First-principles data

Calculations on one Ne atom on free-standing graphene with a ten-atom hole (two fused rings) whose 8 rim atoms each carry one H with r2SCAN+rVV10 yield a zero-point energy correction at the permeation transition state relative to the free gas of 0.010 eV.
With rev-vdW-DF2//r2SCAN+rVV10, we obtain for the etch step (*Si)2SiCl2 + Cl(g) → (*Si)SiCl3 + *Si• (Cl• breaking the Si-Si back bond; once the site has reacted with 1 HCl) on (2×1) Si(100) with H on every dimer atom, one each (1.18 nm² surface cell) (remark: not checked against measurements; the path was followed in a higher electronic state; without the halogen atom's spin-orbit coupling) a reaction energy from the separated reactants to the product of -1.91 eV.
Calculations on gaseous AlCl2(Me-amd) (name: dichloro(N,N'-dimethylacetamidinato)aluminium) with B2GP-PLYP-D3(BJ)//ωB97X-D3(BJ) (remark: not checked against measurements; the ion is at best metastable; a dipole-bound anion wouldn't show in this basis) yield an EA (adiabatic) of -0.13 eV.
With rev-vdW-DF2 on r2SCAN+rVV10 geometries, we obtain for the reaction Si-OH + HCl → Si-Cl + H2O of one molecule with one Si-OH bond in amorphous SiO₂ with one OH group per six Si atoms (Si₃₆O₇₅H₆ model) (average of 3 typical bonds) (remark: the same calculation in r2SCAN+rVV10 missed its lab check on reaction energies; the glass is a bond-switching model) an energy change on reaction (starting from the free gas and the empty glass, by-product lost to the gas phase, negative if energetically favoured) of 0.31 eV.
With PBEsol (partly with r2SCAN force constants) + T-matrix and Boltzmann transport, we obtain for a Nb dopant on a Ga site (NbGa) in GaAs (gallium arsenide) (charge q = 0, 2S = 2, n_def = 1×10²⁰ cm⁻³) (remark: the same calculation in r2SCAN missed its lab check; leaves out scattering by the defect's spin or reorientation; from a small supercell, whose images affect the defect strongly) a lattice thermal conductivity suppression (1 − κL/κL,0) at 300 K of 30 % and a defect-induced thermal resistivity at 300 K of 12 m K/kW.
Calculations on a rutile cell of 8 TiO₂ formula units with 2 Ti replaced with Sc and 2 Li inserted interstitially (lowest-energy configuration found, zero stress, space group C2) with r2SCAN+rVV10 (remark: not checked against measurements) yield an average distance from Ti to its bonded neighbors of 1.933 Å, a shortest nearest-neighbour bond length at Ti sites of 1.796 Å, a CN_eff(Ti) of 5.3, a maximum displacement of titanium atoms from their ideal sites of 0.36 Å, an average distance from Sc to its bonded neighbors of 2.106 Å and a shortest nearest-neighbour bond length at Sc sites of 2.066 Å.
Calculations on gaseous SnMe3Br⁻ (doublet, anion of: bromotrimethyltin) with ωB97X-D3(BJ) yield a maximum bond angle θ(C-Sn-C) of 102 degrees.
Calculations on gaseous Ta2I10 in the saturated vapor over solid Ta2I10 (P1̄ molecular crystal, 1 f.u. per primitive unit cell, hypothetical packing using the Nb analogue as template) with rev-vdW-DF2 (remark: this method missed its lab check on differences between like compounds; melting and decomposition are ignored; the crystal's vibrations may need more k-points; this functional's sublimation energies depend on the pseudopotentials) yield an amount fraction at the temperature at which the equilibrium vapour pressure is 1 Torr of 3.1e-06.
Calculations on a vacancy–H defect pair (V_{Ge}–Hᵢ) in rutile GeO₂ in P4₂/mnm (lowest formation energy configuration for each q) with DD-r2SCAN (remark: not checked against measurements) yield a relaxation volume for q = -3, EF at the VBM of 7.1 Å3, a charge-state -3 relaxation volume, Fermi level pinned to the conduction band edge of -17.9 Å3, a ∂E^f/∂ε_biax, (001) plane, tensile ε > 0, q = -3, EF = VBM of -247 meV/% and a ∂E_form/∂ε for [100] uniaxial loading with free lateral relaxation, tensile strain positive, charge -3, Fermi energy at the VBM of -65 meV/%.
Calculations on the reaction [C4H11N]* + MoCl5 → [C4H11N]·MoCl5 at a full inhibitor layer of butylamine (bound by BuNH2 → C4H11N*; 1.7 per nm²) on a-Si₃N₄ with an areal density of 4.3 per nm² for NH₂ and 4.3 per nm² for NH (1.16 nm² supercell) with HSE06-D3(BJ)//r2SCAN+rVV10 (remark: not checked against measurements; its edge-sharing tetrahedra may be unusually reactive; its electronic state is in doubt; one patch of a glass that a learned potential made; the slab has a lower form) yield an energy change of reaction from isolated reactants to adsorbed products of -1.79 eV.
With LAK on r2SCAN geometries, we obtain for an In atom (bonded to 4 O; 2.96 Å from the defect) at an O vacancy (charge +2; the missing O was bonded to 4 In; nearest metals In at 2.1 Å, In at 2.2 Å, In at 2.9 Å, In at 3.0 Å and In at 3.9 Å) in am-In₂O₃ (remark: such values missed their lab check, which had only other elements; a learned potential made the glass) a ¹¹⁵In nuclear quadrupole coupling constant (C_Q) of -286 MHz.
Calculations on ZnO (space group P63mc) doped with 2.6×10²¹ cm⁻³ Si (6.25% of the Zn sublattice) (periodic charge-neutral doping, pristine r2SCAN lattice constants, SOC not included) with HSE06 on r2SCAN geometries (remark: not checked against measurements) yield a ΔE_VBM (doped minus undoped, host cores aligned) of -0.066 eV, a remaining spectral weight at the top of the valence band of 68 %, a proportion of the VBM wavefunction residing on Si of 0.1 %, a shift of the conduction band minimum on doping, referenced to the host atomic cores of -0.693 eV, a Bloch spectral weight of the CB edge of 92 % and a Si share of the CB edge of 3.1 %.
With r2SCAN, we obtain for hexagonal Ru in P6₃/mmc (tensile axis ∥ [101̄1], all other σij = 0) an elastic modulus E in the small-strain limit of 505 GPa.
Calculations on L12 PdCu3 in Pm-3m ((110) top surface, current in that plane and perpendicular to [001], single crystal with fully diffuse surfaces) with r2SCAN + a Boltzmann size-effect model (remark: not checked against measurements; its bulk resistivity comes from a calculation that missed its lab check) yield a ρ_film (5 nm, 295 K) of 13.2 uOhm cm, a ρ_film (10 nm, 295 K) of 8.06 uOhm cm and a ρ_film (20 nm, 295 K) of 5.36 uOhm cm.
Calculations on S on C's site in C in Fd-3m (charge +1, 1 unpaired electron) with PBEsol (remark: from a small supercell, whose images affect the defect strongly; the force constants are rough) yield a S–C stretching force constant for the 3 nearest C neighbors of 18.3 eV/Å² and a bond-stretching force constant k between S and its 4th closest C atom of 10.6 eV/Å².
Calculations on Pd on C's site in 4H-SiC in P63mc (4H polytype, hexagonal (h) C site, charge +2) with r2SCAN yield a Pd–Si interatomic distance (3 closest Si neighbours) of 2.22 Å, a Pd–Si stretching force constant for the 3 nearest Si neighbors of 13.9 eV/Å², a d(Pd–Si) for the 4th nearest Si atom of 2.24 Å and a bond-stretching force constant k between Pd and its 4th closest Si atom of 13.1 eV/Å².